{"compound": "nitrogen substituting for oxygen in amorphous InGaZnO4 generated with a cooling rate of 3 K/ps", "system": "O site, original bond lengths 1.85 Å (Ga) and 2.03, 2.07, 2.09 Å (Zn)", "method": "DD-PBE0", "remark": "a learned potential made the glass; not checked against measurements, and a related check on crystals missed; one site in one model", "transition level below conduction band (+1/-1) [eV]": 1.26, "transition level above valence band (+1/-1) [eV]": 2.33}
{"compound": "F_O defect in a-In-Ga-Zn-O with a cation ratio of In:Ga:Zn = 5:1:3", "system": "O site, original bond lengths 2.06 Å (Zn) and 2.09, 2.12, 2.46 Å (In)", "method": "hybrid DFT (HSE06)", "remark": "a learned potential made the glass; not checked against measurements; one site in one model; in a larger cell the conduction band may take its electrons", "transition level below conduction band (+1/-1) [eV]": -0.92}